Calculated properties

binary-encounter-Bethe (BEB) theory on G0W0 levels//ωB97X-D3(BJ) predicts that gaseous Ru(CNMe) (name: (methyl isocyanide)ruthenium) (remark: not checked against measurements) has a total electron-impact ionization cross section Q$_{ion}$(8 eV) of 1.09 Å², a total electron-impact ionization cross section Q$_{ion}$(10 eV) of 2.79 Å², a total electron-impact ionization cross section Q$_{ion}$(12 eV) of 4.27 Å², a total electron-impact ionization cross section Q$_{ion}$(15 eV) of 6.55 Å², a total electron-impact ionization cross section Q$_{ion}$(20 eV) of 9.85 Å² and a total electron-impact ionization cross section Q$_{ion}$(30 eV) of 13.9 Å².
binary-encounter-Bethe (BEB) theory on Hartree-Fock orbitals with an ωB97M-V threshold gives gaseous Mo(CO)5(thf) (name: pentacarbonyl(tetrahydrofuran)molybdenum) (remark: not checked against measurements) a total electron-impact ionization cross section Q$_{ion}$(8 eV) of 0.163 Å², a total electron-impact ionization cross section Q$_{ion}$(10 eV) of 1.24 Å², a total electron-impact ionization cross section Q$_{ion}$(12 eV) of 2.31 Å², a total electron-impact ionization cross section Q$_{ion}$(15 eV) of 3.86 Å², a total electron-impact ionization cross section Q$_{ion}$(20 eV) of 8.33 Å² and a total electron-impact ionization cross section Q$_{ion}$(30 eV) of 17.3 Å².
binary-encounter-Bethe (BEB) theory on G0W0 levels//ωB97X-D3(BJ) predicts that gaseous RuMe3 (name: trimethylruthenium) (remark: not checked against measurements) has a total electron-impact ionization cross section Q$_{ion}$(8 eV) of 0.0452 Å², a total electron-impact ionization cross section Q$_{ion}$(10 eV) of 0.753 Å², a total electron-impact ionization cross section Q$_{ion}$(12 eV) of 1.96 Å², a total electron-impact ionization cross section Q$_{ion}$(15 eV) of 4.24 Å², a total electron-impact ionization cross section Q$_{ion}$(20 eV) of 8.35 Å² and a total electron-impact ionization cross section Q$_{ion}$(30 eV) of 13.6 Å².
binary-encounter-Bethe (BEB) theory on G0W0 levels//ωB97X-D3(BJ) gives gaseous In(SiH3) (name: (silyl)indium) (remark: not checked against measurements) a total electron-impact ionization cross section Q$_{ion}$(8 eV) of 0.210 Å², a total electron-impact ionization cross section Q$_{ion}$(10 eV) of 1.01 Å², a total electron-impact ionization cross section Q$_{ion}$(12 eV) of 1.73 Å², a total electron-impact ionization cross section Q$_{ion}$(15 eV) of 3.58 Å², a total electron-impact ionization cross section Q$_{ion}$(20 eV) of 5.97 Å² and a total electron-impact ionization cross section Q$_{ion}$(30 eV) of 8.66 Å².
binary-encounter-Bethe (BEB) theory on G0W0 levels//ωB97X-D3(BJ) predicts that gaseous Mo(C4H6)(CO)3 (name: (butadiene)tricarbonylmolybdenum) (remark: not checked against measurements) has a total electron-impact ionization cross section Q$_{ion}$(8 eV) of 0.150 Å², a total electron-impact ionization cross section Q$_{ion}$(10 eV) of 1.26 Å², a total electron-impact ionization cross section Q$_{ion}$(12 eV) of 2.55 Å², a total electron-impact ionization cross section Q$_{ion}$(15 eV) of 4.76 Å², a total electron-impact ionization cross section Q$_{ion}$(20 eV) of 10.0 Å² and a total electron-impact ionization cross section Q$_{ion}$(30 eV) of 17.8 Å².
binary-encounter-Bethe (BEB) theory on G0W0 levels//ωB97X-D3(BJ) gives gaseous Hf(NH2)2(NMe2) (name: diamido(dimethylamido)hafnium) (remark: not checked against measurements) a total electron-impact ionization cross section Q$_{ion}$(8 eV) of 0.755 Å², a total electron-impact ionization cross section Q$_{ion}$(10 eV) of 1.69 Å², a total electron-impact ionization cross section Q$_{ion}$(12 eV) of 3.05 Å², a total electron-impact ionization cross section Q$_{ion}$(15 eV) of 5.37 Å², a total electron-impact ionization cross section Q$_{ion}$(20 eV) of 9.69 Å² and a total electron-impact ionization cross section Q$_{ion}$(30 eV) of 15.4 Å².
binary-encounter-Bethe (BEB) theory on G0W0 levels//ωB97X-D3(BJ) gives gaseous Si(NHtBu) (name: (tert-butylamido)silicon) (remark: not checked against measurements) a total electron-impact ionization cross section Q$_{ion}$(8 eV) of 0.417 Å², a total electron-impact ionization cross section Q$_{ion}$(10 eV) of 0.971 Å², a total electron-impact ionization cross section Q$_{ion}$(12 eV) of 1.89 Å², a total electron-impact ionization cross section Q$_{ion}$(15 eV) of 3.84 Å², a total electron-impact ionization cross section Q$_{ion}$(20 eV) of 7.89 Å² and a total electron-impact ionization cross section Q$_{ion}$(30 eV) of 13.4 Å².
binary-encounter-Bethe (BEB) theory on G0W0 levels//ωB97X-D3(BJ) gives gaseous Sn(OMe) (name: methoxotin) (remark: not checked against measurements) a total electron-impact ionization cross section Q$_{ion}$(8 eV) of 0.373 Å², a total electron-impact ionization cross section Q$_{ion}$(10 eV) of 0.929 Å², a total electron-impact ionization cross section Q$_{ion}$(12 eV) of 1.70 Å², a total electron-impact ionization cross section Q$_{ion}$(15 eV) of 2.93 Å², a total electron-impact ionization cross section Q$_{ion}$(20 eV) of 5.04 Å² and a total electron-impact ionization cross section Q$_{ion}$(30 eV) of 7.66 Å².
binary-encounter-Bethe (BEB) theory on Hartree-Fock orbitals with an ωB97M-V threshold gives gaseous Fe(dmbd)(CO)3 (name: tricarbonyl(2,3-dimethylbutadiene)iron) (remark: not checked against measurements; its ionization threshold is unsure) a total electron-impact ionization cross section Q$_{ion}$(8 eV) of 0.0342 Å², a total electron-impact ionization cross section Q$_{ion}$(10 eV) of 0.449 Å², a total electron-impact ionization cross section Q$_{ion}$(12 eV) of 1.09 Å², a total electron-impact ionization cross section Q$_{ion}$(15 eV) of 2.45 Å², a total electron-impact ionization cross section Q$_{ion}$(20 eV) of 6.36 Å² and a total electron-impact ionization cross section Q$_{ion}$(30 eV) of 13.9 Å².
binary-encounter-Bethe (BEB) theory on Hartree-Fock orbitals with an ωB97M-V threshold gives gaseous LaMe (name: methyllanthanum) (remark: not checked against measurements; its ionization threshold is unsure) a total electron-impact ionization cross section Q$_{ion}$(8 eV) of 3.22 Å².
binary-encounter-Bethe (BEB) theory on G0W0 levels//ωB97X-D3(BJ) gives gaseous Ru(cod)(CO) (name: carbonyl(1,5-cyclooctadiene)ruthenium) (remark: not checked against measurements) a total electron-impact ionization cross section Q$_{ion}$(8 eV) of 0.328 Å², a total electron-impact ionization cross section Q$_{ion}$(10 eV) of 1.78 Å², a total electron-impact ionization cross section Q$_{ion}$(12 eV) of 3.70 Å², a total electron-impact ionization cross section Q$_{ion}$(15 eV) of 7.46 Å², a total electron-impact ionization cross section Q$_{ion}$(20 eV) of 14.5 Å² and a total electron-impact ionization cross section Q$_{ion}$(30 eV) of 24.3 Å².
binary-encounter-Bethe (BEB) theory on G0W0 levels//ωB97X-D3(BJ) gives gaseous Zr(OtBu)2 (name: bis(tert-butoxo)zirconium) (remark: not checked against measurements; spin-contaminated) a total electron-impact ionization cross section Q$_{ion}$(8 eV) of 1.42 Å², a total electron-impact ionization cross section Q$_{ion}$(10 eV) of 2.48 Å², a total electron-impact ionization cross section Q$_{ion}$(12 eV) of 3.78 Å², a total electron-impact ionization cross section Q$_{ion}$(15 eV) of 6.96 Å², a total electron-impact ionization cross section Q$_{ion}$(20 eV) of 14.0 Å² and a total electron-impact ionization cross section Q$_{ion}$(30 eV) of 23.8 Å².
binary-encounter-Bethe (BEB) theory on G0W0 levels//ωB97X-D3(BJ) predicts that gaseous Ru(acac)2 (name: bis(acetylacetonato)ruthenium) (remark: not checked against measurements) has a total electron-impact ionization cross section Q$_{ion}$(8 eV) of 0.168 Å², a total electron-impact ionization cross section Q$_{ion}$(10 eV) of 1.32 Å², a total electron-impact ionization cross section Q$_{ion}$(12 eV) of 3.12 Å², a total electron-impact ionization cross section Q$_{ion}$(15 eV) of 6.79 Å², a total electron-impact ionization cross section Q$_{ion}$(20 eV) of 15.0 Å² and a total electron-impact ionization cross section Q$_{ion}$(30 eV) of 26.8 Å².
binary-encounter-Bethe (BEB) theory on Hartree-Fock orbitals with an ωB97M-V threshold gives gaseous AsH(NEtMe)2 (name: bis(ethylmethylamino)arsine) (remark: not checked against measurements) a total electron-impact ionization cross section Q$_{ion}$(8 eV) of 0.0477 Å², a total electron-impact ionization cross section Q$_{ion}$(10 eV) of 0.482 Å², a total electron-impact ionization cross section Q$_{ion}$(12 eV) of 1.39 Å², a total electron-impact ionization cross section Q$_{ion}$(15 eV) of 3.37 Å², a total electron-impact ionization cross section Q$_{ion}$(20 eV) of 8.55 Å² and a total electron-impact ionization cross section Q$_{ion}$(30 eV) of 16.5 Å².
binary-encounter-Bethe (BEB) theory on G0W0 levels//ωB97X-D3(BJ) gives gaseous Zn(NEt2) (name: (diethylamido)zinc) (remark: not checked against measurements) a total electron-impact ionization cross section Q$_{ion}$(8 eV) of 0.112 Å², a total electron-impact ionization cross section Q$_{ion}$(10 eV) of 0.806 Å², a total electron-impact ionization cross section Q$_{ion}$(12 eV) of 1.49 Å², a total electron-impact ionization cross section Q$_{ion}$(15 eV) of 3.30 Å², a total electron-impact ionization cross section Q$_{ion}$(20 eV) of 6.91 Å² and a total electron-impact ionization cross section Q$_{ion}$(30 eV) of 12.2 Å².
binary-encounter-Bethe (BEB) theory on G0W0 levels//ωB97X-D3(BJ) gives gaseous AlMe(NiPr2) (name: (diisopropylamido)(methyl)aluminium) (remark: not checked against measurements) a total electron-impact ionization cross section Q$_{ion}$(8 eV) of 0.162 Å², a total electron-impact ionization cross section Q$_{ion}$(10 eV) of 0.895 Å², a total electron-impact ionization cross section Q$_{ion}$(12 eV) of 1.80 Å², a total electron-impact ionization cross section Q$_{ion}$(15 eV) of 4.69 Å², a total electron-impact ionization cross section Q$_{ion}$(20 eV) of 11.0 Å² and a total electron-impact ionization cross section Q$_{ion}$(30 eV) of 19.6 Å².
binary-encounter-Bethe (BEB) theory on G0W0 levels//ωB97X-D3(BJ) gives gaseous La(NHMe)3 (name: tris(methylamido)lanthanum) (remark: not checked against measurements) a total electron-impact ionization cross section Q$_{ion}$(8 eV) of 0.0813 Å², a total electron-impact ionization cross section Q$_{ion}$(10 eV) of 1.28 Å², a total electron-impact ionization cross section Q$_{ion}$(12 eV) of 3.02 Å², a total electron-impact ionization cross section Q$_{ion}$(15 eV) of 5.80 Å², a total electron-impact ionization cross section Q$_{ion}$(20 eV) of 11.0 Å² and a total electron-impact ionization cross section Q$_{ion}$(30 eV) of 18.2 Å².
binary-encounter-Bethe (BEB) theory on G0W0 levels//ωB97X-D3(BJ) predicts that gaseous YEt2(OH) (name: diethyl(hydroxo)yttrium) (remark: not checked against measurements) has a total electron-impact ionization cross section Q$_{ion}$(8 eV) of 0.0321 Å², a total electron-impact ionization cross section Q$_{ion}$(10 eV) of 0.915 Å², a total electron-impact ionization cross section Q$_{ion}$(12 eV) of 1.94 Å², a total electron-impact ionization cross section Q$_{ion}$(15 eV) of 4.29 Å², a total electron-impact ionization cross section Q$_{ion}$(20 eV) of 8.73 Å² and a total electron-impact ionization cross section Q$_{ion}$(30 eV) of 14.7 Å².
binary-encounter-Bethe (BEB) theory on Hartree-Fock orbitals with an ωB97M-V threshold predicts that gaseous Fe(iPr-amd)2 (name: bis(N,N'-diisopropylacetamidinato)iron) (remark: not checked against measurements) has a total electron-impact ionization cross section Q$_{ion}$(8 eV) of 0.0918 Å², a total electron-impact ionization cross section Q$_{ion}$(10 eV) of 0.804 Å², a total electron-impact ionization cross section Q$_{ion}$(12 eV) of 1.87 Å², a total electron-impact ionization cross section Q$_{ion}$(15 eV) of 5.68 Å², a total electron-impact ionization cross section Q$_{ion}$(20 eV) of 16.3 Å² and a total electron-impact ionization cross section Q$_{ion}$(30 eV) of 32.7 Å².
binary-encounter-Bethe (BEB) theory on G0W0 levels//ωB97X-D3(BJ) gives gaseous V(OMe)3 (name: trimethoxovanadium) (remark: not checked against measurements) a total electron-impact ionization cross section Q$_{ion}$(8 eV) of 0.00623 Å², a total electron-impact ionization cross section Q$_{ion}$(10 eV) of 0.189 Å², a total electron-impact ionization cross section Q$_{ion}$(12 eV) of 0.976 Å², a total electron-impact ionization cross section Q$_{ion}$(15 eV) of 2.63 Å², a total electron-impact ionization cross section Q$_{ion}$(20 eV) of 6.55 Å² and a total electron-impact ionization cross section Q$_{ion}$(30 eV) of 12.3 Å².
binary-encounter-Bethe (BEB) theory on G0W0 levels//ωB97X-D3(BJ) gives gaseous SiMe2(nPr) (name: dimethyl(propyl)silicon) (remark: not checked against measurements) a total electron-impact ionization cross section Q$_{ion}$(8 eV) of 0.111 Å², a total electron-impact ionization cross section Q$_{ion}$(10 eV) of 0.488 Å², a total electron-impact ionization cross section Q$_{ion}$(12 eV) of 1.12 Å², a total electron-impact ionization cross section Q$_{ion}$(15 eV) of 3.13 Å², a total electron-impact ionization cross section Q$_{ion}$(20 eV) of 7.78 Å² and a total electron-impact ionization cross section Q$_{ion}$(30 eV) of 14.1 Å².
binary-encounter-Bethe (BEB) theory on Hartree-Fock orbitals with an ωB97M-V threshold predicts that gaseous Co(CO)2(NO)(NH3) (name: amminedicarbonyl(nitrosyl)cobalt) (remark: not checked against measurements; its ionization threshold is unsure; Hartree-Fock's electronic state differs from DFT's, so it's rougher; spin-contaminated) has a total electron-impact ionization cross section Q$_{ion}$(8 eV) of 0.190 Å², a total electron-impact ionization cross section Q$_{ion}$(10 eV) of 0.710 Å², a total electron-impact ionization cross section Q$_{ion}$(12 eV) of 1.17 Å², a total electron-impact ionization cross section Q$_{ion}$(15 eV) of 1.87 Å² and a total electron-impact ionization cross section Q$_{ion}$(20 eV) of 3.57 Å².
binary-encounter-Bethe (BEB) theory on Hartree-Fock orbitals with an ωB97M-V threshold gives gaseous CoCp(CO)(thf) (name: carbonyl(cyclopentadienyl)(tetrahydrofuran)cobalt) (remark: not checked against measurements; its ionization threshold is unsure; a ground state's spin is unsure) a total electron-impact ionization cross section Q$_{ion}$(8 eV) of 0.385 Å², a total electron-impact ionization cross section Q$_{ion}$(10 eV) of 1.28 Å², a total electron-impact ionization cross section Q$_{ion}$(12 eV) of 2.22 Å², a total electron-impact ionization cross section Q$_{ion}$(15 eV) of 3.95 Å², a total electron-impact ionization cross section Q$_{ion}$(20 eV) of 8.56 Å² and a total electron-impact ionization cross section Q$_{ion}$(30 eV) of 16.6 Å².
binary-encounter-Bethe (BEB) theory on G0W0 levels//ωB97X-D3(BJ) predicts that gaseous CoH(cod) (name: (1,5-cyclooctadiene)hydridocobalt) (remark: not checked against measurements; a ground state's spin is unsure) has a total electron-impact ionization cross section Q$_{ion}$(8 eV) of 0.176 Å², a total electron-impact ionization cross section Q$_{ion}$(10 eV) of 0.863 Å², a total electron-impact ionization cross section Q$_{ion}$(12 eV) of 1.91 Å², a total electron-impact ionization cross section Q$_{ion}$(15 eV) of 4.40 Å², a total electron-impact ionization cross section Q$_{ion}$(20 eV) of 9.53 Å² and a total electron-impact ionization cross section Q$_{ion}$(30 eV) of 17.3 Å².